Calculated properties

compound  system  theory  remark  result
amorphous In-Ga-Zn oxide (In:Ga:Zn = 5:1:3)  O atom (bonded to 1 In, 1 Ga and 1 Zn; 3.30 Å from the defect) at an O vacancy (charge +2; the missing O was bonded to 2 In, 1 Ga and 1 Zn; nearest metals In at 2.3 Å, In at 2.3 Å, Zn at 2.5 Å, Ga at 2.9 Å and In at 3.3 Å)  r²SCAN  not checked against measurements; a learned potential made the glass; the structure isn't a minimum in HSE06; includes a lasting rearrangement of the glass; without the cell's charged background, about 0.2 eV higher per unit of positive charge; with the core hole its sign may differ  initial-state ΔBE(O 1s) vs. the O mean in the defect-free film -0.35 eV; change in the atom's initial-state O 1s binding energy on introducing the defect -0.37 eV
RhSi(011) surface process RhCl(PF₃)₂* + SiH₃* → Rh(PF₃)₂* + SiH₃Cl* (terminating layer Si, MnP-type crystal, axis order b < a < c)  -  harmonic transition-state theory on RPBE//rev-vdW-DF2  -  log10 of the site-normalized forward rate constant in s⁻¹ at unit coverages, 200 °C 3.8; log10 of the site-normalized forward rate constant in s⁻¹ at unit coverages, 300 °C 5.4; log10 of the site-normalized forward rate constant in s⁻¹ at unit coverages, 400 °C 6.5; log10 of the backward rate constant in site⁻¹ s⁻¹ at 300 °C and unit coverages 11.0
gaseous GaCpCl2  name: dichloro(cyclopentadienyl)gallium  binary-encounter-Bethe (BEB) theory on Hartree-Fock orbitals with an ωB97M-V threshold  not checked against measurements  peak electron-impact TICS 18.9 Å²; electron energy at which the ionization cross section peaks 74 eV
AlMe3 adsorbed on bare GaP(110)  coverage 0.80 × 10¹⁴ cm⁻², molecular state  rev-vdW-DF2//r2SCAN+rVV10  the same calculation in r2SCAN+rVV10 missed its lab check  adsorption energy relative to ½ Al2Me6 -0.74 eV
alpha-cristobalite SiO₂(101) with 4.9 surface hydroxyls per nm² present as single silanols  reaction O-[C3H9Si]* + MoO2Cl2 → O-MoOCl2(O[C3H9Si])* at a full inhibitor layer of (dimethylamino)trimethylsilane (bound by SiMe3(NMe2) + H* → SiC3H9* + C2H7N; 2.5 per nm²), less one molecule per cell,, supercell area of 1.63 nm²  r2SCAN+rVV10  -  smaller reactive Si-O separation at the transition state 1.92 angstrom; longer of the two Si-O distances involved in the reaction at the transition state 2.08 angstrom; reacting Mo–O bond distance at the saddle point 2.23 angstrom
a-InGaZnO₄ model prepared by cooling at 3 K/ps  In atom (bonded to 6 O; 3.42 Å from the defect) at interstitial H (charge -1; as H on metal; nearest metals Zn at 1.8 Å, In at 2.0 Å, Zn at 2.1 Å, Ga at 3.1 Å and Ga at 3.4 Å)  LAK on r2SCAN geometries  such values missed their lab check, which had only other elements; a learned potential made the glass; usually not the lowest form at this charge; includes a lasting rearrangement of the glass  ¹¹⁵In quadrupole coupling C_Q (eQV_zz/h) 100 MHz
gaseous HfClBr3  name: tribromochlorohafnium  r2SCAN-D4//ωB97X-D3(BJ)  not checked against measurements  vertical ionization potential 10.31 eV; adiabatic ionisation potential (AIP) 10.35 eV; vertical electron affinity (VEA) 0.72 eV; EA_ad 1.24 eV; negative-ion vertical detachment energy 2.22 eV
clean W(110) surface  reaction [C6H5N]H* + Mo(NtBu)2(NMe2)2 → [C6H5N]Mo(NtBu)2(NMe2)* + HNMe2 (Mo(NtBu)2(NMe2)2 = bis(tert-butylimido)bis(dimethylamido)molybdenum) at a full inhibitor layer of aniline (bound by aniline → C6H6N* + ½ H2; 2.0 per nm²), supercell area of 1.48 nm²  optB88-vdW//r2SCAN+rVV10  not checked against measurements; from a constrained structure, not a true saddle  transition-state energy referenced to the reactants at infinite separation -0.82 eV; activation barrier from the adsorbed state 0.45 eV